compound & symmetry & case & functional & work function [eV] \\
\hline
Ba2Pt & - & (11-20) film, about 9 Å thick, with Cu for the outermost Pt & GGA-PBEsol & 2.48 \\
MgIrP & P21/c & (010) surface, 5.2 Å film & LDA & 4.54 \\
In3 Pt1 Sn2 Y3 & - & thin film exposing the (10-10) face, about 13 Å thick, orientation given in the ordered crystal's axes, with germanium in place of the outermost tin & HSE06 & 3.37 \\
Au6 Mg2 Pd1(010) surface & C2/m, no. 12 & 5.9 Å thick film & GGA-PBEsol & 4.67 \\
Au6In3Sb2 & P21/c & (010) surface, 11.3 Å film & r²SCAN & 4.41 \\
Au2 Ge2 Mg1 Sr1(11-20) surface & P-3m1, no. 164 & 4.4 Å thick film & LDA & 4.26 \\
W5Mo3 & R32 & (10-10) surface, 8.2 Å film & optB88-vdW & 4.07 \\
MoRuAl4 & Cmmm & (100) surface, 4.5 Å film & LDA & 4.62 \\